r²SCAN molecular dynamics predicts that the recoil ejection of GaF from the surface of GaN(10-10) with F on all top-layer Ga sites and H on all top-layer N sites, one atom per site (kick along the outward normal to the group GaF as a whole, which has 3 Ga-N bonds to the surface and whose Ga lies 1.60 Å below the highest atom, 0.99 nm² cell at 0 K, one trajectory after a recoil of 11.17 eV) has a Δz(GaF, t = 11.8 fs) of 0.570 Å, a Δz(GaF, t = 22.3 fs) of 1.02 Å, a Δz(GaF, t = 35.8 fs) of 1.51 Å, a Δz(GaF, t = 53.8 fs) of 2.02 Å, a Δz(GaF, t = 77.8 fs) of 2.51 Å and a Δz(GaF, t = 115.3 fs) of 3.02 Å.